First-principles data

gas-phase addition reaction Rh[MeC(NMe)2](CO) + SiH₄ → RhH[MeC(NMe)2](SiH₃)(CO), Me-amd: N,N'-dimethylacetamidinate by ωB97M-V//ωB97X-D3(BJ) (remark: this method missed its lab check on transition metals' reaction enthalpies; the bond is only partly broken in the product) -> ΔH_rxn at 298 K -155.1 kJ mol⁻¹, reaction Gibbs energy Δ_rG at 100 °C and 1 bar -98.8 kJ mol⁻¹, reaction Gibbs energy Δ_rG at 200 °C and 1 bar -83.5 kJ mol⁻¹, reaction Gibbs energy Δ_rG at 300 °C and 1 bar -68.4 kJ mol⁻¹, reaction Gibbs energy Δ_rG at 400 °C and 1 bar -53.4 kJ mol⁻¹
ceria (cerium(IV) oxide), chromium in an interstitial position (Crᵢ) by DFT-r2SCAN (remark: a lower state may be missing) -> unpaired-spin count for q = +6 0.0, unpaired-spin count for q = +5 1, unpaired-spin count for q = +4 2, unpaired-spin count for q = +3 3, unpaired-spin count for q = +2 0.0, local magnetic moment on the Cr atom in charge state +5, within its PAW sphere 0.94 μ_B
interstitial O in amorphous In-Ga-Zn oxide (In:Ga:Zn = 1:4:1), at a site where it rests at charge 0 as a peroxide ion, with O bonded to Zn at 1.96 Å, Ga at 2.08 Å, and O bonded to Ga at 1.88 Å, Zn at 2.08 Å by HSE06 (relaxed in HSE06) (remark: a learned potential made the glass; not checked against measurements, and a related check on crystals missed; the RPA puts such levels lower in energy; one site in one model) -> E_CBM - E(0/2-) 0.85 eV
Ir grown pseudomorphically on Cu(111), 2-monolayer film by r2SCAN+rVV10 (remark: a stack has a lower form in a 2×2 cell) -> workfunction 5.63 eV, nearest-neighbor distance from the first layer to substrate Cu 2.66 angstrom, net atomic charge from Bader analysis, per first-layer atom -0.08 e, layer-resolved Hirshfeld spin moment per atom of the top layer, absolute value 0.00 μ_B, surface d-band center vs. E_F, top layer -2.85 eV
wurtzite gallium mononitride (P6₃mc), substitutional osmium on the gallium site (Os_{Ga}), net magnetization 1 μB (q = +2), 0 μB (q = +1) by HISS + one-dimensional multiphonon theory with HSE06 coupling (remark: from an extrapolated curve; other routes probably dominate; such values missed their lab check badly, and real capture can be far faster) -> direct non-radiative multiphonon capture cross-section for holes at 300 K, defect initially in charge state +1 1.7e-22 cm²
amorphous Si3N4 with 4.3 NH2 and 4.3 NH per nm², reaction [C11H19O2]* + Ru(tmm)(CO)3 → [C11H19O2]Ru(tmm)(CO)2* + CO (Ru(tmm)(CO)3 = tricarbonyl(trimethylenemethane)ruthenium) at a full inhibitor layer of 2,2,6,6-tetramethyl-3,5-heptanedione (enol) (bound by Hthd + NH2* → C11H19O2* + NH3; 1.7 per nm²), 1.16 nm² cell, gas at 10 Pa by transition-state theory on HSE06-D3(BJ)//r2SCAN+rVV10 (remark: not checked against measurements; an unconfirmed saddle; its edge-sharing tetrahedra may be unusually reactive; one patch of a glass that a learned potential made; the slab has a lower form; with estimated vibrations) -> log₁₀ of the net reaction rate per surface site (s⁻¹) at 150 °C, side reactions ignored -25.9, log₁₀ of the net reaction rate per surface site (s⁻¹) at 250 °C, side reactions ignored -21.0, log₁₀ of the net reaction rate per surface site (s⁻¹) at 350 °C, side reactions ignored -17.6
an O vacancy near the interface of monoclinic HfO2(001) on amorphous SiO2, 0.6 Å into the amorphous SiO2 from interface 2, at a site bonded to 1 Hf + 1 Si by DFT-HSE06 (remark: one site in one model; this method missed its lab check) -> trap level E_t(0/-1) above E_V of monoclinic HfO₂ 5.28 eV, ε(0/-1) below the conduction band minimum of monoclinic HfO₂ 0.40 eV, (0/-1) charge transition level above the a-SiO₂ VBM 5.89 eV, separation between the amorphous SiO₂ conduction-band edge and the 0/-1 trap level, E_C − E_t 1.58 eV
amorphous InGaZnO4, O atom (bonded to 4 Zn; 2.00 Å from the defect) at interstitial H (charge +1; as a hydroxyl; nearest metals Zn at 2.3 Å, In at 2.5 Å, Zn at 2.6 Å, Ga at 2.6 Å and Zn at 2.8 Å) by DFT-r2SCAN (remark: not checked against measurements; a learned potential made the glass; without the cell's charged background, about 0.2 eV higher per unit of positive charge; with the core hole its sign may differ) -> initial-state ΔBE(O 1s) vs. the O mean in the defect-free film 0.25 eV, initial-state O 1s core-level binding energy shift relative to the same atom in the defect-free structure 0.14 eV
hydroxylated monoclinic HfO2(-111), with 2.3 terminal OH and 2.3 bridging OH per nm², C atom (bonded to 3 H and C) of intact adsorbed butanal, coverage 0.76 per nm² by HSE06 ΔSCF on r2SCAN+rVV10 geometries (remark: not checked against measurements; a bond of the surface opens) -> core-level C 1s binding-energy shift (relative to C bonded to 3 H and C in gaseous butanal) -1.05 eV
Al adatom on Al-terminated D023 Al3Zr(112), most stable termination, unreconstructed by DFT-r2SCAN (remark: not checked against measurements; may include the magnetism of the slab's underside) -> harmonic TST attempt frequency for the [-110] hop 66 THz, abs(ν‡), imaginary mode at the transition state, along [-110] 0.9 THz
reaction ReBr₂(g) → ReBr(g) + Br(g) by ωB97M-V//ωB97X-D3(BJ) (remark: not checked against measurements; a ground state's spin is unsure) -> bond dissociation energy at 0 K 4.03 eV
gas-phase dissociative ionization e⁻ + GaMe2(CH2SiMe3) → GaMe(CH2SiMe3)⁺ + CH3 + 2 e⁻ by ωB97M-V//ωB97X-D3(BJ) (remark: not checked against measurements) -> thermochemical onset at 0 K 8.83 eV
Mo(110), with half a layer of O in threefold hollows (2×1), C atom (in C2H5; bonded to 3 H and C) of reacted ZnEt2 (split into C2H5Zn (on Mo) and C2H5 (on Mo)), coverage 0.89 per nm² by r2SCAN on r2SCAN+rVV10 geometries (remark: other products may be lower) -> Bader effective charge of carbon in the ground state -0.02 e, Q_Bader of C (final state, incl. core-hole charge) -1.13 e, Bader electron gain ΔN of the adsorbate in response to core ionization (overestimates the transferred charge) 0.50
reaction SiO₂(g) → SiO(g) + O(g) by B2GP-PLYP-D3(BJ)//ωB97X-D3(BJ) (remark: not checked against measurements) -> bond dissociation energy at 0 K 4.36 eV
W_6 cluster on a 1T-PtSe₂ monolayer, most stable structure located, not reacted with the substrate by r2SCAN+rVV10 (remark: this method missed its lab check; a larger cell may hold a lower, longer shape; rests on an intact structure that is metastable against reacting with the surface) -> formation energy per atom relative to the bulk metal 3.10 eV, binding energy per atom relative to free atoms (positive = bound) 5.25 eV, fragmentation energy, N → 4 + 2 atoms, both fragments adsorbed 6.04 eV, fragmentation energy, N → 3 + 3 atoms, both fragments adsorbed 5.85 eV
methyl-terminated amorphous SiO₂ with residual OH (2.8 Si-CH₃ and 1.4 OH per nm²), a model of SiOCH, reaction [C4H9O3P]H* + Hf(NMe2)4 → [C4H9O3P]Hf(NMe2)3* + HNMe2 (Hf(NMe2)4 = tetrakis(dimethylamido)hafnium) at a full inhibitor layer of butylphosphonic acid (bound by BuPO3H2 + OH* → PC4H10O3* + H2O; 0.7 per nm²), slab cell with a surface area of 1.45 nm² by ωB97M-V//r2SCAN+rVV10 (remark: not checked against measurements; one patch of a glass that a learned potential made; the slab may have a lower form) -> reaction energy from the separated reactants to the adsorbed products -2.73 eV, reaction energy between isolated reactants and isolated products -1.82 eV